amorphous In-Zn oxide (In:Zn = 2:1), In atom (bonded to 6 O at 2.07 to 2.38 Å) (the lower in coupling of 2 such), defect-free, quenched sample 7 | LAK on r2SCAN geometries (remark: such values missed their lab check, which had only other elements; a learned potential made the glass) | quadrupole coupling constant C_Q of ¹¹⁵In: -231 MHz
amorphous In-Ga mixed oxide with a molar In-to-Ga ratio of 2:1, In atom (with a share of the trapped electrons; neighbours O at 2.18, 2.20, 2.23 and 2.27 Å; nearest metal Ga at 2.64 Å; 2.55 Å from the defect) at interstitial H (charge -1; as a hydroxyl; nearest metals In at 2.6 Å, In at 2.8 Å, In at 2.8 Å, In at 2.8 Å and Ga at 2.8 Å) | HSE06 on r2SCAN geometries (remark: such values missed their lab check, which had only other elements; a learned potential made the glass; metals trap two of the electrons, and in HSE06 such forms are almost never as stable as charge +1; includes a lasting rearrangement of the glass) | quadrupole coupling constant C_Q of ¹¹⁵In: -218 MHz | asymmetry parameter of the nuclear quadrupole interaction: 0.57
amorphous In-Ga oxide (In:Ga = 3:1), In atom (bonded to 5 O at 2.06 to 2.27 Å), defect-free, quenched sample 8 | LAK on r2SCAN geometries (remark: such values missed their lab check, which had only other elements; a learned potential made the glass) | quadrupole coupling constant C_Q of ¹¹⁵In: 383 MHz
amorphous In-Zn mixed oxide with a molar In-to-Zn ratio of 5:1, In atom (bonded to 5 O; 2.84 Å from the defect) at interstitial H (charge +1; as a hydroxyl; nearest metals In at 2.6 Å, In at 2.7 Å, In at 2.7 Å, In at 2.8 Å and In at 2.8 Å) | LAK on r2SCAN geometries (remark: such values missed their lab check, which had only other elements; a learned potential made the glass) | quadrupole coupling constant C_Q of ¹¹⁵In: -197 MHz